1. anti-La2O3-type Mg$_3$N$_2$, +3% biaxial strain in (11$\bar{2}$0), no Poisson relaxation: DFT-PBEsol m$_e$* 0.15 m₀
2. BaAuSn (P63/mmc): DFT-r2SCAN electronic density of states near the Fermi level (within about 0.2 eV) 1.051 states/eV per atom